Calculated properties

Task: estimate the DFT (r2SCAN) result for the (10-10) surface of Ni2AuIn in P6mm (14.6 Å film).
Answer: DOS near E_F (about ±0.2 eV) 0.662 states/eV per atom

Q: What does DFT (PBEsol) give for a (100)-oriented surface of Y₂Ni₂Cu₃ in C2/m (4.4 Å film)?
A: The surface energy σ is 1.21 J/m².

Task: estimate the BEEF-vdW result for Ge substituting for Al in Ca3Al3Si2TaO14 in P321 (1 in 9) (remark: doubtful: the cell isn't fully relaxed).
Answer: net spin magnetization integrated over the cell 0.999 μ_B and largest local magnetic moment (spin contribution) 0.288 μ_B

Task: estimate the HISS result for a (010)-oriented surface of K₂AgVS₄ in Fddd (16.1 Å film).
Answer: calculated direct gap E_g,dir 2.243 eV

Q: What does DFT (r2SCAN) give for S substituting for O in Ba4In2O in P21/m (1 in 4)?
A: The DOS near E_F (about ±0.4 eV) is 0.704 states/eV per atom.

Task: estimate the DFT (r2SCAN) result for Al-site Hg in Heusler TiCu₂Al (1 in 8).
Answer: DOS near E_F (about ±0.4 eV) 0.395 states/eV per atom

Q: What does hybrid DFT (HSE06) give for a neutral Mn interstitial in K3MnH5 in I4/mcm (36-atom cell) (remark: not the ground state; doubtful)?
A: The calculated largest gap near E_F is 1.079 eV.

Q: What does TASK give for a sheet of UO2F2 in R-3m (4 layers)?
A: The ionisation energy is 9.19 eV.

Q: What does DFT (r2SCAN) give for In₃Ga₃Al₂P₈ in Pmm2?
A: The unit-cell parameter a is 3.973 angstrom, the lattice constant b is 7.945 angstrom and the unit-cell edge length c is 11.29 angstrom.

Q: What does hybrid DFT (HSE06) give for a neutral vacancy on the Ni sublattice in Hf₂NiSi₃ in Fmmm (36-atom cell, from the pure elements) (remark: doubtful: it includes the strain energy of another functional's geometry)?
A: The defect formation energy is 1.44 eV.

Q: What does DFT (PBEsol) give for Pd-site Cd (site 1 of 2) in YPd₄Au₃ in Pmma (1 in 16)?
A: The ΔE_sub is 0.07 eV.

Q: What does DFT (r2SCAN) give for Bi-site Sr (6-fold site) in triclinic bismuth orthoniobate (25% Sr)?
A: The net spin magnetization integrated over the cell is 1 μ_B and the largest local magnetic moment (spin contribution) is 0.179 μ_B.